Crystal; Method; Remark; Thermochemical threshold at 0 K [eV]
GaBr2(CO) + Br⁺ + 2e⁻ channel in the electron ionization of gas-phase GaBr3(CO); B2GP-PLYP-D3(BJ)//ωB97X-D3(BJ); not checked against measurements; 15.29
gas-phase dissociative ionization e⁻ + Sn(nBu)Cl2 → SnCl2⁺ + nBu + 2 e⁻; B2GP-PLYP-D3(BJ)//ωB97X-D3(BJ); not checked against measurements; 10.83
AlH + Br⁺ + 2e⁻ channel in the electron ionization of gas-phase AlHBr; CCSD(T)//ωB97X-D3(BJ); not checked against measurements; 14.58
gas-phase DEA channel MoCl5(NH2) + e⁻ → MoCl5⁻ + NH2; B2GP-PLYP-D3(BJ)//ωB97X-D3(BJ); not checked against measurements; -2.24
F⁻ formation from gaseous SiFClBrI by electron-induced ion-pair dissociation, leaving SiClBrI⁺; B2GP-PLYP-D3(BJ)//ωB97X-D3(BJ); not checked against measurements; 10.43
gas-phase dissociative ionization e⁻ + HfCp(NH2)2 → Hf(NH2)2⁺ + Cp + 2 e⁻; PBE0-D3(BJ)//ωB97X-D3(BJ); not checked against measurements; 10.46
the gas-phase ion-pair formation e⁻ + LaS → La⁺ + S⁻ + e⁻; B2GP-PLYP-D3(BJ)//ωB97X-D3(BJ); "not checked against measurements; an atom's spin-orbit lowering may be too small"; 9.48
gas-phase dissociative electron attachment e⁻ + MoO2(OMe) → MoO2⁻ + OCH3; CCSD(T)//ωB97X-D3(BJ); "not checked against measurements; some of this molecule's thresholds have a large triples correction"; 2.48